[GGA-PBE] Cr1 Mo1 N2 [#164] (remark: doubtful): volume = 9 Å³/atom
[rVV10] In2ClI [Amm2]: theoretical band gap = 1.0 eV